r2SCAN meta-GGA gives a neutral vacancy on the Al sublattice (next to 8 Al, 2 Mo and 2 Ta) in monoclinic TaMoCuAl8 [#8] (33-atom cell) (remark: doubtful: the average over energy may be far from the value at the Fermi level itself, and can even change the other way) a density of states within about 0.4 eV of the Fermi energy of 0.296 states/eV per atom.